DFT results

AM05 gives tetragonal La2Rh4FeAs3 (P-4m2, no. 115) a theoretical band-gap energy of 0.00 eV.